First-principles data

## LuGa3O6 (Cm)
DFT (PBEsol) results
energy of formation: -2.33 eV/atom

## TaSi4C5 (R3m)
WC results
density of states within about 0.2 eV of the Fermi level: 0.274 states/eV per atom

## Mo6PtAl (Pm-3)
vdW-DF2 results
remark: doubtful
density of states within about 0.2 eV of the Fermi level: 0.666 states/eV per atom

## MgZn5O6 (P-3m1), -2% uniaxial strain along [11-20]
DFT (PBE) results
mean transverse strain: 0.636 %

## 1T-HfS2 (P-3m1), -1% biaxial strain in the (0001) plane
DFT (LDA) results
volume: 20.4 Å³/atom

## cubic K2SiF6 (Fm-3m), -0.8% uniaxial strain along [001]
BLYP results
mean electron mass: 0.55 m_e

## PtNiGe2 (Pmn21), biaxially strained by -1% in the (001) plane
DFT (PBEsol) results
density of states within about 0.2 eV of the Fermi level: 0.344 states/eV per atom
energy relative to the unstrained cell: 2.148 meV/atom
mean in-plane stress, positive in tension: -2.175 GPa

## Th2Al (I4/mcm)
SevenNet-0 (machine-learned potential) results
volume: 28.2 Å³/atom

## BaZrO2Cl2 (P4mm), at 4 GPa
DFT (PBEsol) results
volume: 17.2 Å³/atom

## GeGaSbTe4, ultrathin sheet, biaxial in-plane strain ε = +2.4%
rSCAN results
remark: doubtful
ionization energy: 5.41 eV

## LaLuY2O6 (Pm), uniaxially strained by -1% along [010]
hybrid DFT (HSE06) results
computed band gap: 5.42 eV

## MnFe (Pm-3m)
DFT (PBEsol) results
net moment: 1.47 μB/atom